DFT results

| formula | space group | method | total magnetic moment per atom [μB/atom] |
|---|---|---|---|
| Zr2Co | C2/m | r²SCAN | 0.00 |